First-principles data

HSE predicts that a (101) slab of BeAg₂I₄ [I-42m] (5.6 Å film) has an electron affinity of 2.7 eV. DFT-LDA gives the (010) surface of Sr2YTaO6 [P21/c] (11.7 Å film) an electron affinity of 2.1 eV. optB88-vdW gives a (100) slab of KAuBr₃ [C2/m] (21.5 Å film) an electron affinity of 5.1 eV. HSE12 gives a (10-11) slab of LaYO₃ (lanthanum yttriate) [P6/mmm] (16.2 Å film) an electron affinity of 1.2 eV. PBEsol+D3(BJ) gives a (010) slab of Ag₂Se (silver(I) selenide) [Pnma] (4.8 Å film) an electron affinity of 3.5 eV. r²SCAN predicts that a (010) slab of Ba₂CaAg₂S₄ [C2/m] (8.1 Å film) has an electron affinity of 2.6 eV. r2SCAN+SOC gives a (010) slab of LuO₂ [C2/m] (3.6 Å film) an electron affinity of 2.0 eV. r2SCAN+rVV10 gives a two-dimensional structure of ZrTiS₂Se₂ [P2/m] (1 layer) an electron affinity of 5.7 eV. HSE predicts that the (001) surface of GeO2 [C2/m] (6.0 Å film) has an electron affinity of 4.9 eV. HSE gives a (11-20) slab of LiVSe₂ [R3m] (6.7 Å film) an electron affinity of 4.5 eV. HSE12 predicts that a two-dimensional structure of Sb₆S₄Te₅ (remark: doubtful) has an electron affinity of 4.2 eV. PBEsol+D3(BJ) predicts that a (010) slab of Ga₃NP₂ [Imm2] (21.9 Å film) has an electron affinity of 4.9 eV.